Calculated properties

Crystal, Symmetry, Functional, Electronic DOS in a window of about ±0.2 eV centered on the Fermi energy [states/eV per atom], Average vF [10⁵ m/s], Spin polarization ratio near the Fermi energy [%], Maximum spin magnetic moment on a single atom [μ_B]
FePtNi, "P3m1, No. 156", DFT (PBE), 0.858, 4.049, -57.74, 2.783